crystal; space group; case; method; remark; net spin moment ms [μB per atom]
Gd0.75Bi1.25Sn2O7; No. 227; random solid solution; r²SCAN; The cell didn't keep the structure that is given, since the atoms of one kind of site moved 0.25 Å together, so its values are those of a distorted form; 0.00